First-principles data

| Formula | Space group | System | Functional | Ionization potential (IP) [eV] |
|---|---|---|---|---|
| monoclinic Cu10Hg3Zn2Sn5S20 | C2 | (11-4) surface plane, outermost layer Cu10S10, subsurface Hg3Zn2Sn5S10, from the bulk band edges | r²SCAN | 5.6 |
| monoclinic MgV4O8 | C2 | (001) surface plane, outermost layer V2O2, subsurface O, from the bulk band edges | r2SCAN+U | 4.7 |
| orthorhombic BaBiO2I | Cmcm | (130) surface plane, outermost layer BaBiO2I, subsurface BaBiO2I, from the bulk band edges | r²SCAN | 5.3 |
| tetragonal MgIn2SnAs4 | I-42m | (110) surface plane, outermost layer In2As2, subsurface MgSnAs2, from the bulk band edges | r2SCAN+rVV10 | 5.3 |
| tetragonal CsMnF4 | P4/n | (110) surface plane, outermost layer F, subsurface F and CsMn, from the bulk band edges | HSE | 7.4 |
| monoclinic Ba2GdMoO6 | C2/m | (010) surface plane, outermost layer GdMoO4, subsurface O, from the bulk band edges | r2SCAN+U | 4.0 |
| orthorhombic LiTaO3 | Pnma | (010) surface plane, outermost layer half a plane of Li, subsurface O, from the bulk band edges | r²SCAN | 5.5 |
| TiSn3O8 | Immm | (011) surface, ending in 2 O over 2 Sn, from the bulk band edges | HSE | 9.2 |
| tetragonal Ba3SrF8 | I4/mmm | (102) surface plane, outermost layer Ba3SrF8, subsurface Ba3SrF8, from the bulk band edges | r²SCAN | 7.2 |
| monoclinic Zr2TiSe6 | C2/m | (20-1) surface plane, outermost layer 3 Se, subsurface Zr2Ti, from the bulk band edges | HSE | 5.9 |
| rhombohedral Bi5Ga3Cl12 | R-3c | (10-14) surface plane, outermost layer Cl, subsurface Ga, Cl, Cl, BiCl, Cl, Cl and Bi, from the bulk band edges | r2SCAN+rVV10 | 7.2 |
| orthorhombic BiCuO3 | Pnma | (001) surface plane, outermost layer half a plane of Bi2Cu2, subsurface O, 2 O, 2 O, O, Bi2Cu2 and O, from the bulk band edges | HSE | 6.7 |